Calculated properties

Crystal	Space group	Case	Theory	Mean nearest-neighbour distance [Å]	Extent of the slab's atomic coordinates along the surface normal [Å]	Minimum distance between any two atoms [Å]
orthorhombic AgCuF₃	Pnma	(001)-oriented surface, 5.5 Å thick layer	PBEsol	1.970	4.514	1.828